formula	symmetry	system	method	remark	W_sep(with Ru) − W_sep(pure) per Ru atom for rigid cleavage [eV]	σ_max of the rigid traction–separation curve (estimated at the r²SCAN peak position) [GPa]	estimated change in peak cohesive stress (σ_max − σ_max,pure)/σ_max,pure at the r2SCAN peak-traction opening [%]
TiN	Fm-3m	cleavage through a sheet of Ru on Ti sites in the (100) plane, 2.79 Ru per nm² or 1 per 4 primitive cells of the plane, neutral cell, cut between atomic planes 2.12 Å apart, with Ti and N outermost on both sides	RPBE on rescaled r2SCAN geometries	not checked against measurements	-0.76	25.2	-6.6